Compound	Case	Method	Effective coordination of Ga atoms	Mean interatomic distance from Ga to its bonded neighbors [angstrom]	Effective coordination of Sc atoms	Mean interatomic distance from Sc to its bonded neighbors [angstrom]	Effective coordination of Gd atoms	Mean interatomic distance from Gd to its bonded neighbors [angstrom]
zinc blende Ga0.75Sc0.25N with Gd on 16.7% of the cation sites	stress-free, one quasi-random Ga28Sc12Gd8N48 cell	r2SCAN+rVV10	4.0	1.975	4.0	2.080	4.0	2.250